DFT results

Crystal & Symmetry & Functional & Result & experiment \\
\hline
CsCoO2 & I-42d & r2SCAN+U & D_calc 5.20 g/cc & - \\
BiNbO4 & C2/c & r2SCAN+rVV10 & D_calc 7.77 g/cc; cohesive energy 5.80 eV atom⁻¹ & BiNbO4 (phase not stated): density = 7.297 g/cm³ (from XRD lattice parameters) \\
Cd3TeO5 & Immm & r2SCAN+rVV10 & D_calc 6.98 g/cc; E_hull (compound itself excluded from the hull) 328 meV atom⁻¹; cohesive energy 3.29 eV atom⁻¹; N(EF) 0.06 per eV per atom & - \\
ZrNbFe3Ga & P-3m1 & r²SCAN & D_calc 8.03 g/cc; E_hull (compound itself excluded from the hull) 26 meV atom⁻¹; cohesive energy 5.08 eV atom⁻¹; N(EF) 0.58 per eV per atom & - \\
Fe2HfSe4 & P-3m1 & r2SCAN+rVV10 & D_calc 6.24 g/cc; E_hull (compound itself excluded from the hull) 22 meV atom⁻¹; cohesive energy 4.76 eV atom⁻¹; N(EF) 0.08 per eV per atom & - \\
Heusler Co2VSi & - & r²SCAN & D_calc 7.33 g/cc; E_hull (compound itself excluded from the hull) -59 meV atom⁻¹; cohesive energy 5.16 eV atom⁻¹; N(EF) 0.67 per eV per atom & - \\
Sr2IrSiSe6 & Cmmm & r²SCAN & D_calc 6.11 g/cc; E_hull (compound itself excluded from the hull) 329 meV atom⁻¹; cohesive energy 3.98 eV atom⁻¹; N(EF) 0.44 per eV per atom & - \\
CuV2S4 & F-43m & GGA-PBEsol & D_calc 4.37 g/cc; N(EF) 0.44 per eV per atom & CuV2S4 (spinel, Fd-3m): density = 4.12 g/cm³ (X-ray density) \\
PtGeO3 & Pm & r²SCAN & D_calc 10.05 g/cc; E_hull (compound itself excluded from the hull) 63 meV atom⁻¹; cohesive energy 4.85 eV atom⁻¹; N(EF) 0.12 per eV per atom & - \\
Cu2ZrRuO6 & Ibca & r2SCAN+U & D_calc 6.07 g/cc; E_hull (compound itself excluded from the hull) 111 meV atom⁻¹ & - \\
Mn4AlSnGe & P4/nmm & r²SCAN & D_calc 6.55 g/cc; E_hull (compound itself excluded from the hull) 71 meV atom⁻¹; cohesive energy 3.49 eV atom⁻¹; N(EF) 0.55 per eV per atom & - \\
TiWC2 & P63/mmc & r²SCAN & D_calc 10.44 g/cc; E_hull (compound itself excluded from the hull) -4 meV atom⁻¹; cohesive energy 7.58 eV atom⁻¹; N(EF) 0.11 per eV per atom & - \\